Calculated properties

According to r2SCAN+D3(BJ), PtV2S6 in C2/m, monoclinic (under uniaxial strain of +2% in the [010] direction, other dimensions fixed) has a mean nearest-neighbour distance of 2.346 Å, a shortest bond length from V to its first coordination sphere of 2.369 Å and a largest V–ligand distance in the first coordination shell of 2.477 Å.